Calculated properties

At the PBEsol + Landauer transport level, P-decorated Σ5 (210)[001] symmetric tilt GB in face-centred cubic Cu (substitutional at Cu site, 1.17 solute atoms/nm²) (remark: the same calculation in r2SCAN missed its lab check on pure metals' clean boundaries; may not be converged) shows an excess specific resistance relative to the clean boundary of 0.122 fΩ m², a resistance-area product of 0.261 fΩ m², a mean electron reflectivity of 23.2 % and a Landauer conductance per unit area of 0.8904 ×10¹⁵ S/m². According to r2SCAN meta-GGA, P_O in monoclinic HfO2 (O site type: 3 × Hf at mean 2.08 Å, spin polarization 0 μB at q = +5 and 1 μB at q = +4, metastable minimum used for q = +4) (remark: it has rearranged away from the named sites; one charge is never the lowest (negative U); this method missed its lab check) has a (+5/+4) charge transition level above the VBM of 2.14 eV and a (+5/+4) charge transition level below the CBM of 2.44 eV.